Calculations on the (110) surface of Pt5Pd3 [P4/mmm] (5.9 Å film) with PBEsol (remark: doubtful) yield an electronic density of states near the Fermi level (within about 0.2 eV) of 1.968 states/eV per atom.
Calculations on I substituting for Te (next to 6 Pb) in Pb3SnSe2Te2 [R3m] (1 in 8) with PBEsol yield a theoretical electronic gap between occupied and empty levels of 0.000 eV and a theoretical largest energy gap near the Fermi level of 0.252 eV.
Calculations on the (100) Mg5Sb surface [#65] (4.4 Å thick film) with BEEF-vdW yield a theoretical band gap Eg of 0.00 eV.
Calculations on the (001) AgPdSc surface [#63] (10.7 Å thick film) with MS-B86bl (remark: doubtful: it includes the strain energy of another functional's geometry) yield a specific surface energy of 1.35 J/m^2.
With r²SCAN+rVV10, we obtain for the (001) TaTi surface [#129] (12.9 Å thick film) a vacuum work function of 3.36 eV.
With r2SCAN, we obtain for the (11-20) Cr4GeC2As surface [#187] (7.3 Å thick film) an electronic density of states near the Fermi level (within about 0.2 eV) of 0.658 states/eV per atom, an electron spin polarization in an energy window around EF of 30.17 % and a largest on-site spin moment of 2.485 μ_B.
Calculations on the (100) surface of GaAlNAs [Pmn21] (5.2 Å film) with PBEsol yield an E_vac − E_CBM of 4.31 eV.
With HSE06, we obtain for Zn2ZrTi2SnO10 [Cm] a ΔH_mix relative to Zn2ZrTi3O10 (Cm) and Zn2ZrSn3O10 (Cm) of 19.96 meV per atom.